First-principles data

| Compound | Symmetry | Case | Method | Result |
|---|---|---|---|---|
| tetragonal Au1 Ba2 | I4/mmm | neutral point defect Va_Ba, cell size N_atoms = 27 | r2SCAN | N(E) within ~0.4 eV of EF 0.918 states/eV per atom |
| Ca3Hf2TiIr3Ga3 | Imm2 | - | HSE06 | reciprocal of the direction-averaged inverse hole effective mass 0.633 m0; G_Hill 56.65 GPa; isotropic Young's modulus in the Voigt–Reuss–Hill (VRH) scheme 148.8 GPa; excess enthalpy over a mechanical mixture of F-43m CaTiIrGa and F-43m CaHfIrGa -1.819 meV/atom; polycrystalline Poisson's ratio ν (Hill average) 0.314; longitudinal sound speed in the polycrystalline material 4.463 km s⁻¹ |
| triclinic As5 Ga1 In5 N1 | P1 | neutral point defect Va_In (site 3 of 5), supercell size: 24 atoms, reference: pure elements | MACE-MPA-0+D3(BJ) (machine-learned potential) | E_f 2.3 eV |
| trigonal Ba1 Ir1 O6 Pt1 (11-20) | P312 | d_slab = 10.6 Å | HSE06 | nearest-neighbor distance averaged over all atoms 1.961 Å; film thickness measured between the outermost atomic centers 10.83 Å; shortest interatomic distance d_min 1.706 Å |